1. thermal ALD of Ir on Ir(111) from Ir(Me-amd)(CO)2, then O3, doses: 10 Pa for 2 s then 100 Pa for 10 s, with 5 s purges, Me-amd: N,N'-dimethylacetamidinate: a mean-field microkinetic model on r²SCAN+rVV10//rev-vdW-DF2 (worse than guessing on published processes) (remark: this model missed its lab check; the model has no sink for the precursor's carbon, so any that stays limits growth; saturation is unsure, as dense layers rebuild the surface; no growth of Ir, with solid IrO2 favoured; that may be false, as this functional puts deposition too far uphill; not yet steady) net Ir loading per cycle at T = 100 °C 0.030 atoms/nm²
2. thermal ALD of IrSi on Si-terminated IrSi(011) (axes b < a < c) from Ir(acac)3, then Si2Cl6, then H2, doses: 10 Pa for 2 s then 100 Pa for 10 s then 100 Pa for 10 s, with 5 s purges, acac: acetylacetonate: a mean-field microkinetic model on optB88-vdW//rev-vdW-DF2 (worse than guessing on published processes) (remark: this model missed its lab check; growth from the precursor alone may be false; the model has no sink for the precursor's carbon, so any that stays limits growth; no growth of IrSi, with solid SiO2 favoured; that may be false, as this functional puts deposition too far uphill; not yet steady) net Ir loading per cycle at T = 100 °C 0.00 atoms/nm², net Si loading per cycle at T = 100 °C 0.00 atoms/nm²